- SrBi2S4 (R-3m): r²SCAN+rVV10 E_hull 63 meV per atom, E_coh 3.75 eV/atom, density ρ 5.67 g/cm3, formation enthalpy with spin-orbit coupling -0.893 eV/atom
- monoclinic cesium tetrachloroaurate(III) (C2/c, monoclinic), (10-1) face, Cl-terminated, with Cl and CsAu beneath: r²SCAN+rVV10 γ_surf 0.2 J/m2